DFT results

According to ωB97X-D3(BJ), the initial complex formed between CuI and H₂O₂ in the gas phase before protolytic cleavage to Cu(OOH) and HI (singlet) has a r(Cu–I) of the scissile bond of 2.37 Å, a Mayer bond order of the Cu–I bond broken in the reaction of 1.04, a r(H–O) of the scissile bond of 0.97 Å, a Mayer bond order of the H–O bond broken in the reaction of 0.94, a r(Cu–O) for the bond made in the reaction of 2.00 Å and a Mayer bond order of the new Cu–O bond made by the reaction of 0.32.